First-principles data

When Si4C2SnGe [Pm] (3 + 3 superlattice) is calculated with PBE, the volume is 17 Å³/atom.
We ran MACE-MPA-0 (machine-learned potential) on AlGaPAs [P3m1, trigonal] (periodic 3/3 multilayer) and found that its volume is 22 Å³/atom.
When Cu$_2$TlInSe$_2$S$_2$ [C2, monoclinic] (periodic 1/1 multilayer) is calculated with PET-OMat-S (machine-learned potential), the volume is 24 Å³/atom.
We ran PET-MAD-S 1.6 (machine-learned potential) on CdMgZn$_2$Se$_4$ [P-42m, tetragonal] and found that its volume is 25 Å³/atom.